{"formula": "InGaZnO₄ quenched into the amorphous state at 270 K ps⁻¹", "case": "In atom (neighbours O at 2.09, 2.09, 2.11, 2.18 and 2.24 Å; nearest metal In at 3.10 Å; 7.96 Å from the defect) at an O vacancy holding one H (charge 0; as H on metal; the missing O was bonded to 2 In, 1 Ga and 1 Zn; nearest metals Ga at 1.8 Å, Zn at 1.8 Å, In at 2.3 Å, In at 3.5 Å and In at 3.6 Å)", "xc": "LAK on r2SCAN geometries", "remark": "a learned potential made the glass; this form is never the stable one in HSE06", "net s spin on the atom (in its PAW sphere) [electrons]": 0.001, "net p spin on the atom (in its PAW sphere) [electrons]": 0.002, "net d spin on the atom (in its PAW sphere) [electrons]": 0.001}